Q: What does MACE-MPA-0 (machine-learned potential) give for FeNi (space group Fmmm)?
A: The ΔH_f is -0.02 eV atom⁻¹.

Q: What does LDA give for MgNbO3 (space group Pm-3m)?
A: The ΔH_f is -2.43 eV atom⁻¹.

Task: estimate the PBEsol result for O8PbSiSn2 (space group I-4m2).
Answer: ΔH_f -1.57 eV atom⁻¹

Q: What does PBEsol give for IrNiPt2Si4 (space group Pm)?
A: The ΔH_f is -0.73 eV atom⁻¹.

Task: estimate the LDA result for CuLa2P2Se (space group P-6m2) (remark: doubtful: it includes the strain energy of another functional's geometry).
Answer: ΔH_f -0.77 eV atom⁻¹

Q: What does LDA give for AlC2Nb (space group P6_3mc)?
A: The ΔH_f is 0.07 eV atom⁻¹.

Task: estimate the PBEsol result for Sr6GaN5 (space group P63/mcm).
Answer: ΔH_f -0.71 eV atom⁻¹

Task: estimate the LDA result for GeBiSbTe4 (space group R3m).
Answer: ΔH_f -0.13 eV atom⁻¹

Q: What does PBEsol give for CdIn2HfO6 (space group P-6m2) (remark: doubtful: it includes the strain energy of another functional's geometry)?
A: The ΔH_f is -1.89 eV atom⁻¹.

Task: estimate the rVV10 result for C3GeSnV3 (space group P3m1).
Answer: ΔH_f 0.20 eV atom⁻¹

Task: estimate the TPSS result for O3PbTi (space group P4/mbm) (remark: doubtful: it includes the strain energy of another functional's geometry).
Answer: ΔH_f -2.36 eV atom⁻¹
As measured, O3PbTi (distorted CaTiO3 type, P4mm) has a formation enthalpy of -286.5 kcal/mol (298 K).

Q: What does PET-MAD-S 1.6 (machine-learned potential) give for AsGa2InP2 (space group Imm2)?
A: The ΔH_f is -0.43 eV atom⁻¹.